Simulation summary

amorphous indium gallium zinc oxide with an atomic ratio of In:Ga:Zn = 3:1:1, O atom (bonded to 2 In and 1 Ga; 2.79 Å from the defect) at an O vacancy (charge 0; the missing O was bonded to 3 In and 1 Zn; nearest metals In at 1.8 Å, In at 2.1 Å, Zn at 2.4 Å, In at 2.4 Å and Ga at 2.9 Å) by HSE06 on r²SCAN geometries (remark: such values missed their lab check; a learned potential made the glass) => quadrupole coupling C_Q of ¹⁷O 6.35 MHz
amorphous Si4O5N2, reaction Si-N + HCl → Si-Cl + H-N of one molecule with one Si-N bond, at one 1.62 Å bond picked for a low transition state, with the attacked Si bonded to 4 N, and the leaving N to 2 Si at an angle of 142° to the bond by PBE0-D3(BJ) on r²SCAN+rVV10 geometries (remark: a learned potential made the glass) => theoretical gap of the cell at Γ (before the molecule comes) 5.80 eV, theoretical gap of the cell at Γ (with the molecule beside it, before it reacts) 5.81 eV
ceria (CeO2) (Fm-3m), Sc on Ce's site, net spin 1 μB at charge 0 and 0 μB at charge -1 by hybrid DFT (HSE06) (remark: such energies were too low in their lab check) => vertical emission energy if radiative (electron capture at charge 0) 1.30 eV, vertical photoionization energy (hole release from charge 0) 2.33 eV
amino-functionalized (001) facet of monoclinic-phase HfO2, carrying 3.8 NH2 bridges and 3.8 OH bridges per nm², O atom (bonded to H and O; accepting an H bond from N, donating an H bond to O) of intact adsorbed H2O2, coverage 0.95 per nm² by r²SCAN ΔSCF on r²SCAN+rVV10 geometries (remark: its lab check passed, but had no case like this; the surface is metastable, as it has a lower form; less sure, as electrons probably drifted into a level that the hole pulls down) => core-level O 1s binding energy (from the vacuum level of the adsorbate-free surface, calibrated to one measured line) 537.63 eV, core-level O 1s binding-energy shift (relative to the substrate's own line) 2.92 eV, final-state (screening) part of the O 1s shift (relative to the substrate's own line) 0.64 eV
HfZrO4 (hafnium zirconate) (Pc), Y on the Zr site neighboring La on the Hf site, polar orthorhombic phase, Hf and Zr in alternate (001) planes, charge -1, spin 1/2, about C1 symmetry, nucleus: Hf with 7 O at 2.02 to 2.22 Å, 2.2 Å from the atom with the most spin by DD-PBE0 on HSE06 geometries (remark: this charge is never the stable one; the defect's images may have set the spin's place; the isotropic part lacks core polarization) => isotropic ¹⁷⁷Hf hyperfine coupling a -22.2 MHz, axial ¹⁷⁷Hf hyperfine coupling b (A∥ = a + 2b) -0.71 MHz
clean β-Si3N4(0001) slab, surface N atom (bonded to 2 Si, and to C of the adsorbate; 0.3 Å below the adsorbate-free surface's top heavy atom) beside reacted dicobalt hexacarbonyl tert-butylacetylene (split into C12H9Co2O6 (on N and Si) and H (on N)), coverage 0.67 per nm² by r²SCAN on r²SCAN+rVV10 geometries (remark: the surface is metastable, as it has a lower form; other products may be lower) => Bader charge of N (ground state) -1.92 e, Bader charge of N (with the core hole, counting its charge) -1.55 e
clean (2 × 1) Si(001) surface, band of the O-H stretch of OH bonded to Ge (one mode per cell) at the reacting site after the step H2O(g) → OH* + H* (at neighbouring atoms of two dimers in one row (bare Ge and bare Ge)), 2.4 nm² cell by rev-vdW-DF2 (remark: the product may have lower forms) => mean length of the stretching bonds 0.975 Å
GaN(0001) with three Cl for every four top Ga atoms, ligand transfer Cl* + Zn(C2H5)2 → C2H5* + ZnCl(C2H5), which hands C2H5 to a top Ga atom (originally bonded to 3 N and 2 Cl), 1.05 nm² cell by rev-vdW-DF2//r²SCAN+rVV10 (remark: not checked against measurements; the polar slab has an unscreened field) => adsorption energy before reaction (negative if bound) -0.22 eV, reaction energy (from the separated reactants to the adsorbed products, before desorption) -0.41 eV
pristine Ni(111), Cl atom (bonded to 3 Ni of the surface) of the adsorbed product of the step MoO2Cl2 → MoO2Cl* + Cl*, coverage 1.20 per nm² by r²SCAN+rVV10 (remark: the product may have lower forms) => shortest bond length Cl-Ni (to the surface) 2.29 Å, longest bond length Cl-Ni (to the surface) 2.30 Å, height above the adsorbate-free surface's top heavy atom 1.8 Å
an extra Fe atom in amorphous HfO2, charge +3, Fermi level at mid-gap, mean over cells' lowest sites by DD-PBE0 on r²SCAN geometries (remark: not checked against measurements; a learned potential made the glass; the glass settled further in some cells) => solution energy (against a free Fe atom) -3.31 eV
Co(0001) + 4.8 Cl/nm² (adsorbed on the bare surface), 0.63 nm² cell by r²SCAN+rVV10 (remark: from a provisional projection) => mean Cl-Co ICOHP (added Cl bonded to 3 Co, in an hcp hollow) -1.53 eV, mean Cl-Co bond order ICOBI (added Cl bonded to 3 Co, in an hcp hollow) 0.22
MFM capacitor at V = 0 (film: Pca21 Hf0.5Zr0.5O2 (001), both electrodes: TiN (111) with Ti termination), 8 cation planes thick, ordered alloy, rock-salt TiN strained to fit the film, abrupt single-domain model, polarization counted from cubic fluorite, with 1/2 H added for each outermost cation at its top interface, polarized away from the top interface, at the interface that the polarization points toward by r²SCAN+rVV10 (remark: not checked against measurements; the film became distorted at an interface; the film reconstructed here) => distance from the film's outermost cations to the electrode's first plane 2.63 Å, buckling of the electrode's first plane 0.22 Å, Bader charge of the nearer half of the electrode 5.87 e/nm², mean Bader charge of the film's outermost O -1.41 e, greatest height of the film's O beyond its outermost cations 1.53 Å
rutile tin(IV) oxide, Tc on the Sn site, charge 0, spin 3/2, about D2h symmetry, nucleus: Sn with 6 O at 2.06 to 2.07 Å, 3.71 Å from the atom with the most spin, mean of 4 alike, the higher in isotropic coupling's size of 2 such by hybrid DFT (HSE06) (remark: the isotropic part lacks core polarization) => isotropic ¹¹⁹Sn hyperfine coupling a -34.9 MHz, axial ¹¹⁹Sn hyperfine coupling b (A∥ = a + 2b) -1.42 MHz
Ga-doped polar orthorhombic ZrO2 (Pca2₁) with Ga on 12.5% of cation sites and charge-compensating vacancies on 3.12% of O sites, clamped to the polar phase's (001) plane at +2% biaxial strain, in its own lowest orientation, one quasi-random Zr28Ga4O62 cell by r²SCAN+rVV10 (remark: the best-oriented polar phase is strongly distorted) => effective coordination number of Ga 5.0, mean bond length of Ga 1.959 Å, effective coordination number of Zr 6.2, mean bond length of Zr 2.133 Å, effective coordination number of O 3.1, mean bond length of O 2.109 Å
amorphous indium-gallium oxide (1:5 In:Ga), O atom (bonded to 3 Ga at 1.81 to 2.01 Å), defect-free, quenched sample 8 by DFT (r2SCAN) (remark: such values missed their lab check; a learned potential made the glass) => quadrupole coupling C_Q of ¹⁷O 5.18 MHz, field-gradient asymmetry η 0.33
amorphous Ga2O3, Ga atom (bonded to 5 O; 2.81 Å from the defect) at interstitial H (charge -1; as H on metal; nearest metals Ga at 1.7 Å, Ga at 1.9 Å, Ga at 2.8 Å, Ga at 3.2 Å and Ga at 3.3 Å) by DFT (r2SCAN) (remark: such values missed their lab check; a learned potential made the glass; usually not the lowest form at this charge) => quadrupole coupling C_Q of ⁷¹Ga 19.2 MHz, field-gradient asymmetry η 0.29
monoclinic zirconium(IV) oxide (P21/c), O monovacancy neighboring La on the Zr site, charge -2, spin 1/2, on the O site with 3 Zr at a mean 2.09 Å, about C1 symmetry, nucleus: Zr with 6 O at 2.05 to 2.35 Å, 3.31 Å from the atom with the most spin by PBEsol on HSE06 geometries (remark: not checked against measurements; the sign means little, as η is near 1) => quadrupole coupling eQVzz/h of ⁹¹Zr 31.2 MHz
cubic strontium titanium trioxide (Pm-3m), Cr interstitial by DD-RSH-CAM (remark: a lower state may be missing; a further charge may be stable; this method missed its lab check) => highest stable charge 5 e, lowest stable charge 0.00 e
Si–O bond-breaking reaction in the etching of SiO2 by aqueous OH⁻ with N(CH3)4⁺, modeled by the Si(OSiH3)(OH)F-OSiH3 cluster, 3 further explicit waters, etchant at 1 mol/L, its parts already together, associative path by PBE0-D3(BJ)/SMD//B3LYP-D4 (remark: this method missed its lab check) => Gibbs energy barrier at 25 °C (largest rise from the reactants or any minimum reached first) 61.9 kJ/mol, log10 of the Eyring rate per bond in s⁻¹ (25 °C, 1 mol/L of preassociated etchant) 2.0
single W adatom at an A step (with a square microfacet) of Pd(111) by transition-state theory on RPBE with PBEsol's prefactor (remark: the same calculation in r2SCAN+rVV10 missed its lab check on barriers; the adatom is metastable, as it's lower once it enters or rearranges the surface; the slab's magnetism may be an artefact) => rate per path of hopping along the step's foot (25 °C) 0.00072 s⁻¹, rate per path of hopping along the step's foot (100 °C) 1.0 s⁻¹, rate per path of hopping along the step's foot (250 °C) 4000 s⁻¹, rate per path of hopping along the step's foot (400 °C) 390000 s⁻¹
IrAl (Pm-3m), vacancy-mediated Re diffusion, on Ir's site, paired with a vacancy of Ir by optB86b-vdW on r²SCAN geometries (remark: the same calculation in r2SCAN missed its lab check; may not be converged with the cell's size; an upper bound) => activation energy of diffusion at a fixed vacancy concentration 5.63 eV
O vacancy with 2 added F atoms near the amorphous HfO2/amorphous SiO2 interface, 1.5 Å into the amorphous SiO2 from interface 1 by hybrid DFT (HSE06) (remark: one site in one model; not checked against measurements) => binding energy (positive if bound) relative to 2 separate atoms of interstitial F 4.8 Å into the amorphous SiO2 (Fermi level at the VBM of amorphous HfO2) 5.38 eV, binding energy (positive if bound) relative to 2 separate atoms of interstitial F 4.8 Å into the amorphous SiO2 (Fermi level at mid-gap of amorphous HfO2) 5.38 eV, binding energy (positive if bound) relative to 2 separate atoms of interstitial F 4.8 Å into the amorphous SiO2 (Fermi level at the CBM of amorphous HfO2) 1.12 eV
otherwise H-covered diamond(110), reaction SiH3* → SiH2* + H* (decomposition of an adsorbed fragment; the group's H moves to a surface C atom that is bonded to its site) at two bonded surface atoms (C-SiH3 and bare C), 1.07 nm² cell by HSE06-D3(BJ)//r²SCAN+rVV10 with a CCSD(T) cluster correction (remark: r2SCAN+rVV10 missed its lab check on barriers; the reference surface relaxed to a lower form) => activation barrier 1.11 eV, reverse barrier 1.33 eV
AlN(10-10) passivated with one NH2 group on every outermost Al and one H atom on every outermost N, band of the symmetric Hf-N stretch of NH2 bonded to Hf (one mode per cell) at the reacting site after the step N-H* + N-Hf(NH2)3* → (N)2Hf(NH2)2* + NH3 (earlier: HfCl4 binds at N-H and loses Cl as HCl, then NH3 replaces the grafted group's Cl with NH2, releasing HCl (three times)), 0.9 nm² cell by DFT (PBEsol) (remark: not checked against measurements; the product may have lower forms; less sure, as it couples to atoms that were held; rough, from few k-points) => infrared intensity (per cell, summed over both in-plane directions) 250 km/mol
isolated Bi adatom on Au(111) by r²SCAN+rVV10 (remark: this method missed its lab check on metal adatoms) => adsorption energy from the free atom (negative if bound) -3.014 eV
amorphous Ga-Zn oxide (Ga:Zn = 1:1), Ga atom (bonded to 5 O; 3.33 Å from the defect) at an O vacancy (charge 0; the missing O was bonded to 2 Ga and 1 Zn; nearest metals Ga at 1.4 Å, Zn at 1.8 Å, Ga at 2.0 Å, Zn at 3.1 Å and Zn at 3.2 Å) by LAK on r²SCAN geometries (remark: such values missed their lab check; a learned potential made the glass) => quadrupole coupling C_Q of ⁷¹Ga -21.9 MHz
θ-aluminum(III) oxide (C2/m), H interstitial neighboring an Al monovacancy, charge -1, spin 1/2, on the Al site with 4 O at a mean 1.77 Å, about Cs symmetry, nucleus: Al with 4 O at 1.75 to 1.80 Å, 4.32 Å from the atom with the most spin, mean of 2 alike by hybrid DFT (HSE06) (remark: the isotropic part lacks core polarization) => principal ²⁷Al hyperfine value (smallest in size) 0.25 MHz, principal ²⁷Al hyperfine value (middle in size) 0.31 MHz, principal ²⁷Al hyperfine value (largest in size) 1.28 MHz
substitutional nitrogen (N_O) near the interface in an amorphous Al2O3-on-InGa3Zn2O8 stack, both layers amorphous, 2.5 Å into the amorphous InGa3Zn2O8 from interface 1, at a site bonded to 2 Ga + 2 Zn by hybrid DFT (HSE06) (remark: one site in one model; a metastable level; the glass itself may hold the carrier; includes a wider rearrangement of the stack; not converged with the cell's size; an unsure charge correction; this method missed its lab check; includes rebonding) => vertical level above valence band of amorphous InGa3Zn2O8 (charge +1 to +2) 0.63 eV, relaxation energy after the vertical transition (charge +1 to +2) 1.84 eV, mass-weighted displacement ΔQ between the charge states (+2/+1) 14.9 amu^½ Å
Si2N2O (Cmc21), C on N's site next to N on O's site, charge +1, spin 1/2, about C1 symmetry, nucleus: Si with 3 N at 1.65 to 1.71 Å and 1 C at 1.83 Å, 1.71 Å from the atom with the most spin by PBEsol on HSE06 geometries => net spin on the atom (in its Voronoi cell) 0.035 electrons
amorphous indium gallium zinc oxide with an atomic ratio of In:Ga:Zn = 1:3:2, O atom (bonded to 2 Ga and 2 Zn; 3.51 Å from the defect) at interstitial H (charge -1; as H on metal; nearest metals Ga at 1.6 Å, Zn at 2.3 Å, Zn at 2.4 Å, Ga at 2.7 Å and Zn at 3.1 Å) by HSE06 on r²SCAN geometries (remark: such values missed their lab check; a learned potential made the glass; usually not the lowest form at this charge) => quadrupole coupling C_Q of ¹⁷O 3.56 MHz
InGaZnO4 quenched into the amorphous state at 3 K ps⁻¹, O atom (bonded to 2 In and 2 Zn; 3.24 Å from the defect) at interstitial H (charge -1; as a hydroxyl; nearest metals Ga at 2.3 Å, Zn at 2.4 Å, Zn at 2.5 Å, Zn at 2.6 Å and In at 2.6 Å) by HSE06 on r²SCAN geometries (remark: such values missed their lab check; a learned potential made the glass; it may ionize in a larger cell; metals trap two of the electrons, and in HSE06 such forms are almost never as stable as charge +1) => quadrupole coupling C_Q of ¹⁷O 2.36 MHz
amorphous indium gallium zinc oxide with an atomic ratio of In:Ga:Zn = 5:1:3, In atom (bonded to 6 O; 3.92 Å from the defect) at an O vacancy (charge +2; the missing O was bonded to 2 In and 2 Zn; nearest metals In at 2.3 Å, In at 2.5 Å, Zn at 2.5 Å, Zn at 2.7 Å and Zn at 2.8 Å) by LAK on r²SCAN geometries (remark: such values missed their lab check, which had only other elements; a learned potential made the glass; includes a lasting rearrangement of the glass) => quadrupole coupling C_Q of ¹¹⁵In -250 MHz